compound	theory	v_t (polycrystal) [km/s]	Debye temperature Θ_D from the average sound velocity [K]	expt.
open-framework Si (Si24)	DFT (LDA)	4.640	554.7	Si (Fd-3m): transverse speed of sound = 5.33 km/s; Si (diamond, Fd-3m): Debye temperature = 640 K (300 K)